Computed values

formula & symmetry & functional & result \\
\hline
K$_{2}$CaPbO$_{4}$ & P2/m, #10 & PBEsol & calculated bandgap 1.20 eV \\
RuAl$_{7}$ & Pmmm, #47 & r2SCAN+SOC & average volume per atom 15.1 Å^3/atom \\